DFT results

hexagonal Nb$_4$SnB$_3$ in P6$_3$/mmc, no. 194
functional: r2SCAN meta-GGA
N_4d(E$_F$) of Nb in states/(eV·Nb atom): 0.37
N_5s(E$_F$) of Sn in states/(eV·Sn atom): 0.006
N_5p(E$_F$) of Sn in states/(eV·Sn atom): 0.087
N_2p(E$_F$) of B in states/(eV·B atom): 0.058

orthorhombic Nb$_5$B$_6$ in Cmmm, no. 65
functional: r2SCAN meta-GGA
elastic constant C$_{44}$: 233 GPa
elastic constant C$_{55}$: 251 GPa
elastic constant C$_{66}$: 203 GPa

orthorhombic Y$_3$Ni$_2$Sn$_7$ in Cmmm, no. 65
functional: r2SCAN meta-GGA
free-carrier plasma energy without interband screening: 3.50 eV
lowest bare plasma energy over all polarisations: 2.70 eV
lowest plasmon excitation energy: 13.78 eV
localised surface plasmon Q factor (−ε$_1$/ε$_2$) for 633 nm light: 0.19
solar absorptance of an opaque sample: 37 %
VLT (10 nm film): 21 %

hexagonal Y$_6$RhAl$_2$ in P$\bar{6}$2m, no. 189
functional: r2SCAN meta-GGA
ε$_2$ at 0.5 eV excluding the intraband (Drude) term: 47
ε$_2$ at 0.75 eV excluding the intraband (Drude) term: 38
ε$_2$ at 1 eV excluding the intraband (Drude) term: 32
ε$_2$ at 1.25 eV excluding the intraband (Drude) term: 23
ε$_2$ at 1.5 eV excluding the intraband (Drude) term: 18
ε$_2$ at 2 eV excluding the intraband (Drude) term: 13

cubic Co$_2$NbIn in Fm$\bar{3}$m, no. 225
functional: r2SCAN meta-GGA
ε$_2$ at 0.5 eV excluding the intraband (Drude) term: 11
ε$_2$ at 0.75 eV excluding the intraband (Drude) term: 13
ε$_2$ at 1 eV excluding the intraband (Drude) term: 13
ε$_2$ at 1.25 eV excluding the intraband (Drude) term: 11
ε$_2$ at 1.5 eV excluding the intraband (Drude) term: 11
ε$_2$ at 2 eV excluding the intraband (Drude) term: 44

Ti2Zn2C in R-3m
functional: r2SCAN meta-GGA
L*: 83
a* value: 0.00
yellowness (b*): 7
chroma in the CIE L*a*b* colour space: 7

Rb3Ca2CuCl9 in C2/m
functional: r2SCAN+rVV10
saturation magnetisation μ_0M_s: 0.028 T

monoclinic Br3ClU in C2/m
functional: HSE06 hybrid DFT
calculated E$_g$: 2.67 eV

orthorhombic Y$_3$Au$_2$Zn$_2$Si$_4$ in Immm, no. 71
functional: r2SCAN meta-GGA
calculated band gap in the presence of spin-orbit coupling: 0.00 eV

orthorhombic HgZnTe$_2$ in Pmn2$_1$, no. 31
functional: r2SCAN+rVV10
modulus of rigidity: 18.3 GPa
modulus of elasticity: 48.6 GPa
Poisson's ratio: 0.33
mass per unit volume: 6.94 g/cm³
bulk modulus (K): 47.0 GPa
A^U: 0.95

rhombohedral FeAgZn$_2$ in R$\bar{3}$m, no. 166
functional: r2SCAN meta-GGA
absolute value of the nuclear quadrupole coupling constant of zinc: 8.77 MHz
max. NQR freq. (Zn): 2.63 MHz

rhombohedral NaAcSe$_2$ in R$\bar{3}$m, no. 166
functional: r2SCAN + spin-orbit coupling
spin-splitting energy ΔE (VB): 0.00 meV
valence-band spin-splitting coefficient α: 0.00 eV Å
conduction-band spin splitting: 0.00 meV
conduction-band spin-splitting coefficient α: 0.00 eV Å

monoclinic RbKCd$_3$O$_4$ in Cm, no. 8
functional: r2SCAN shifted to the HSE06 gap
calculated blueshift of the absorption onset from the bandgap: 0.04 eV
lowest photon energy with direct absorption coefficient α$_{dir}$ ≥ 10 μm⁻¹: 2.57 eV
α$_{dir}$(589 nm): 5.7 per μm
photovoltaic efficiency limit of a 0.5 μm film from direct optical transitions: 26.6 %

ZrPdAgAl in F-43m
functional: r2SCAN meta-GGA
position of the reflectivity dip: 440 nm
dip reflectance: 35 %

orthorhombic RaBrCl in Pnma, no. 62
functional: r2SCAN+rVV10
electron occupation of the 4p subshell per bromine atom: 5.8
Br 4p-band center vs. VBM (occupied states): -0.82 eV
electron occupation of the 3p subshell per chlorine atom: 5.8
Cl 3p-band center vs. VBM (occupied states): -1.46 eV

monoclinic Ta$_2$V$_3$Mo$_6$ in C2/m, no. 12
functional: r2SCAN meta-GGA
magnetic moment: 0.00 μB/atom